Calculated properties

- zinc-blende InP in F-43m, Cl-on-P substitution (Cl(P)): DD-RSH-CAM closest chlorine–indium distance, charge state 0 2.55 Å, off-center distance of the Cl dopant, charge state 0 1.14 Å